With HSE06 hybrid DFT, we obtain for the (100) face of Mo4W2TaTi2 [C2/m] (d_slab = 6.4 Å) a density of states within about 0.2 eV of the Fermi level of 0.564 states/eV per atom.

Calculations on the (10-10) face of Y2NO [R-3m] (d_slab = 9.8 Å) with HSE06 hybrid DFT yield a density of states within about 0.2 eV of the Fermi level of 0.213 states/eV per atom.

Calculations on the (001) surface of TiAgIn [C2/m] (9.6 Å film) with WC (remark: doubtful: a label or description may not fit the structure that was computed) yield a density of states within about 0.2 eV of the Fermi level of 0.749 states/eV per atom, a spin polarisation near the Fermi level of 4.20 % and a largest spin moment on one atom of 1.090 μB.

With HSE06 hybrid DFT, we obtain for the (110) face of Ag3PdLa4 [P4/mmm] (d_slab = 7.9 Å) a density of states within about 0.2 eV of the Fermi level of 0.764 states/eV per atom.

With HSE12, we obtain for the (100) surface of Hf2NiZnN [P4/nmm] (10.2 Å film) a density of states within about 0.2 eV of the Fermi level of 0.346 states/eV per atom.

Calculations on the (11-20) face of CuIr4RuW2 [P3m1] (d_slab = 4.1 Å) with r2SCAN meta-GGA yield a density of states within about 0.2 eV of the Fermi level of 1.248 states/eV per atom.

Calculations on the (001) face of In6Ir4Ba [I-42m] (d_slab = 9.9 Å) with optB88-vdW yield a density of states within about 0.2 eV of the Fermi level of 0.670 states/eV per atom.

With PBEsol+SOC, we obtain for the (100) face of FeRuLaP2 [I-4m2] (d_slab = 3.9 Å) (remark: doubtful) a density of states within about 0.2 eV of the Fermi level of 0.811 states/eV per atom.

Calculations on a nanosheet of VHf3S4Se4 [Pm] (1-layer slab) with rVV10 yield a density of states within about 0.2 eV of the Fermi level of 0.415 states/eV per atom, a spin polarisation near the Fermi level of 86.60 % and a largest spin moment on one atom of 1.147 μB.

With DFT (PBEsol), we obtain for the (0001) face of Sn4Cu2Ni [R-3m] (d_slab = 8.8 Å) a density of states within about 0.2 eV of the Fermi level of 0.658 states/eV per atom.

Calculations on the (010) surface of UCoGe [Pnma] (6.5 Å film) with DFT (PBEsol) yield a density of states within about 0.2 eV of the Fermi level of 1.673 states/eV per atom, a spin polarisation near the Fermi level of 62.46 % and a largest spin moment on one atom of 1.035 μB.

Calculations on the (11-20) surface of Sc2BiTe [R-3m] (6.2 Å film) with BEEF-vdW yield a density of states within about 0.2 eV of the Fermi level of 0.633 states/eV per atom.

With HISS, we obtain for the (110) surface of CeSb [Fm-3m] (11.1 Å film) a density of states within about 0.2 eV of the Fermi level of 0.200 states/eV per atom, a spin polarisation near the Fermi level of 15.06 % and a largest spin moment on one atom of 1.009 μB.

With r2SCAN+rVV10, we obtain for the (100) face of Cu2MnMgS4 [I-42m] (d_slab = 13.3 Å) a density of states within about 0.2 eV of the Fermi level of 0.296 states/eV per atom, a spin polarisation near the Fermi level of 97.73 % and a largest spin moment on one atom of 4.055 μB.

Calculations on the (110) face of Sn3In8 [C2/m] (d_slab = 13.0 Å) with WC (remark: doubtful) yield a density of states within about 0.2 eV of the Fermi level of 0.450 states/eV per atom.

Calculations on Ni2Ti6N [C2/m] with DFT (PBEsol) yield a density of states within about 0.2 eV of the Fermi level of 0.857 states/eV per atom, a shear modulus (Hill average) of 60.17 GPa, a Young's modulus (Hill average) of 160.2 GPa, a Poisson's ratio (Hill average) of 0.331, a longitudinal speed of sound in a polycrystal of 6.500 km/s and a transverse speed of sound in a polycrystal of 3.266 km/s.

Calculations on the (101) face of Zn3AuIr2 [P4/mmm] (d_slab = 11.6 Å) with r2SCAN meta-GGA yield a density of states within about 0.2 eV of the Fermi level of 0.402 states/eV per atom.

With r2SCAN meta-GGA, we obtain for the (100) face of HgSnS2 [P-1] (d_slab = 11.2 Å) a density of states within about 0.2 eV of the Fermi level of 0.313 states/eV per atom.

With DFT-LDA, we obtain for Al4Ni2RhIr [R-3m] a density of states within about 0.2 eV of the Fermi level of 0.557 states/eV per atom.

With rev-vdW-DF2, we obtain for the (001) surface of Tl2WCl4Br2 [C2/m] (11.4 Å film) a density of states within about 0.2 eV of the Fermi level of 1.125 states/eV per atom.

Calculations on the (110) face of ScSbSe [P4/nmm] (d_slab = 5.4 Å) with HISS (remark: doubtful) yield a density of states within about 0.2 eV of the Fermi level of 0.397 states/eV per atom.

With HSE06 hybrid DFT, we obtain for the (001) face of Sc3Se [Cmcm] (d_slab = 16.9 Å) a density of states within about 0.2 eV of the Fermi level of 0.809 states/eV per atom.

Calculations on the (100) face of Sn2AuNi [Pmmn] (d_slab = 7.7 Å) with mTASK yield a density of states within about 0.2 eV of the Fermi level of 0.452 states/eV per atom.

Calculations on NiCo3 [R-3m] with HSE06 hybrid DFT yield a density of states within about 0.2 eV of the Fermi level of 0.421 states/eV per atom, a spin polarisation near the Fermi level of -51.93 % and a largest spin moment on one atom of 2.097 μB.

With r2SCAN+SOC, we obtain for ZnSc6Te2 [P-62m] a density of states within about 0.2 eV of the Fermi level of 1.062 states/eV per atom.

With DFT-LDA, we obtain for Ir4Mn [I4/m] (remark: not the ground state) a density of states within about 0.2 eV of the Fermi level of 1.108 states/eV per atom, a spin polarisation near the Fermi level of 14.28 % and a largest spin moment on one atom of 2.190 μB.

With r2SCAN+D3(BJ), we obtain for ZnRh2La2 [C2/c] a density of states within about 0.2 eV of the Fermi level of 0.536 states/eV per atom.

With DFT-LDA, we obtain for the (110) face of SnAu8 [I4/mmm] (d_slab = 12.5 Å) a density of states within about 0.2 eV of the Fermi level of 0.355 states/eV per atom.

Calculations on Zr2Sn [P63/mmc] with DFT-LDA (remark: doubtful) yield a density of states within about 0.2 eV of the Fermi level of 0.430 states/eV per atom.

With HISS, we obtain for the (110) face of Zn4YSr3 [P4/mmm] (d_slab = 10.6 Å) a density of states within about 0.2 eV of the Fermi level of 0.674 states/eV per atom.

Calculations on the (11-20) face of Al3CoRu2 [P-3m1] (d_slab = 10.4 Å) with r2SCAN meta-GGA (remark: doubtful) yield a density of states within about 0.2 eV of the Fermi level of 0.469 states/eV per atom, a spin polarisation near the Fermi level of -7.67 % and a largest spin moment on one atom of 1.655 μB.

With r2SCAN meta-GGA, we obtain for the (100) surface of KMnSb [P4/nmm] (11.4 Å film) (remark: not the ground state) a density of states within about 0.2 eV of the Fermi level of 0.559 states/eV per atom, a spin polarisation near the Fermi level of -19.99 % and a largest spin moment on one atom of 4.193 μB.